First-principles data

compound & symmetry & case & method & result \\
\hline
Li2Ag2Sn2Sb3As & Fmm2 & -2.4% biaxial strain in the (100) plane, other dimensions held & PBE & average nearest-neighbor distance ⟨d$_{NN}$⟩ 2.678 Å; shortest Li–X distance (X in the first shell) 2.722 Å; longest Li–X distance (X = first-shell neighbor) 3.336 Å \\
PbBi$_{2}$Se$_{4}$ & - & sheet, +1% in-plane uniaxial strain perpendicular to the shortest lattice vector & r2SCAN & average nearest-neighbor distance ⟨d$_{NN}$⟩ 2.946 Å; vertical height h between the lowest and highest atoms 10.56 Å; shortest Pb–X distance (X in the first shell) 3.060 Å; longest Pb–X distance (X = first-shell neighbor) 3.066 Å; in-plane transverse strain -0.251 % \\
ordered Mg$_{0.5}$Cd$_{0.5}$Br$_{2}$ & - & sheet & PBEsol & average nearest-neighbor distance ⟨d$_{NN}$⟩ 2.693 Å; vertical height h between the lowest and highest atoms 3.101 Å; lattice parameter a 3.887 Å; unit-cell parameter b 6.754 Å; average of the 3 shortest interatomic distances from the Br site 2.723 Å \\
Zn$_{2}$In$_{2}$S$_{5}$ & - & sheet, biaxial in-plane strain ε = +2% & PBE & average nearest-neighbor distance ⟨d$_{NN}$⟩ 2.429 Å; vertical height h between the lowest and highest atoms 12.47 Å; shortest In–X distance (X in the first shell) 2.490 Å; longest In–X distance (X = first-shell neighbor) 2.752 Å \\
Ag$_{2}$PbSbI & P3m1 & using the Ag$_{2}$PbAsI cell parameters & rev-vdW-DF2 & average nearest-neighbor distance ⟨d$_{NN}$⟩ 2.838 Å; average of the 7 shortest interatomic distances from the Sb site 2.876 Å \\
TiTe$_{2}$ & - & sheet & LDA & average nearest-neighbor distance ⟨d$_{NN}$⟩ 2.718 Å; vertical height h between the lowest and highest atoms 3.481 Å; lattice parameter a 3.617 Å; average of the 3 shortest interatomic distances from the Te site 2.718 Å \\
ordered Ge$_{0.5}$Si$_{0.5}$O$_{2}$ & P2$_{1}$ & using the SnSiO$_{4}$ cell parameters & PBE & average nearest-neighbor distance ⟨d$_{NN}$⟩ 1.674 Å; average of the 4 shortest interatomic distances from the Ge site 1.763 Å \\
BiAsS$_{2}$ & P3m1 & using the BiAsSe$_{2}$ cell parameters & PBE+D3(BJ) & average nearest-neighbor distance ⟨d$_{NN}$⟩ 2.714 Å; avg. 1NN shell distance (S site) 2.841 Å \\
InPS$_{3}$ & C2/m & using the AgPS$_{3}$ cell parameters & PBE & average nearest-neighbor distance ⟨d$_{NN}$⟩ 2.251 Å; average of the 4 shortest interatomic distances from the In site 3.183 Å \\
Pd$_{5}$PtGe$_{3}$ & Amm2 & (001) biaxial strain, ε$_{∥}$ = +3%, ε$_{⊥}$ = 0 & PBEsol & average nearest-neighbor distance ⟨d$_{NN}$⟩ 2.544 Å; shortest Ge–X distance (X in the first shell) 2.484 Å; longest Ge–X distance (X = first-shell neighbor) 2.785 Å \\
PbSiS₄ & I4̄ & in the GeSiS₄ lattice & PBEsol & average nearest-neighbor distance ⟨d$_{NN}$⟩ 2.178 Å; average of the 4 shortest interatomic distances from the Pb site 2.514 Å \\
In$_{5}$AlP$_{6}$ & Pm & (001) biaxial strain, ε$_{∥}$ = +2%, ε$_{⊥}$ = 0 & PBE & average nearest-neighbor distance ⟨d$_{NN}$⟩ 2.540 Å; shortest In–X distance (X in the first shell) 2.578 Å; longest In–X distance (X = first-shell neighbor) 2.664 Å \\